La2Co2GeSi in P4mm, #99
functional: MACE-MPA-0 (machine-learned potential)
shear modulus (Hill average): 32.28 GPa
Young's modulus (Hill average): 79.96 GPa
elastic constant C11: 127.9 GPa
elastic constant C12: 29.78 GPa
elastic constant C13: 27.97 GPa
elastic constant C33: 60.49 GPa

BaSrSn2Zn2Sb4 in Cm
functional: MACE-MPA-0 (machine-learned potential)
shear modulus (Hill average): 16.61 GPa
Young's modulus (Hill average): 42.91 GPa
highest zone-centre vibration of the computed cell: 136.8 cm⁻¹
energy of mixing from BaSnZnSb2 and SrSnZnSb2 in the Cmc21 structure: 3.895 meV/atom
Poisson's ratio (Hill average): 0.292
longitudinal speed of sound in a polycrystal: 3.115 km/s

WFePt2 in I4/mmm, #139
functional: MACE-MPA-0 (machine-learned potential)
shear modulus (Hill average): 140.0 GPa
Young's modulus (Hill average): 360.6 GPa
elastic constant C11: 410.8 GPa
elastic constant C12: 238.3 GPa
elastic constant C13: 191.8 GPa
elastic constant C33: 483.3 GPa

NaLiInGaS4 in I-4
functional: r2SCAN
shear modulus (Hill average): 14.18 GPa
Young's modulus (Hill average): 38.17 GPa
elastic constant C11: 58.61 GPa
elastic constant C12: 28.77 GPa
elastic constant C13: 37.67 GPa
elastic constant C33: 47.17 GPa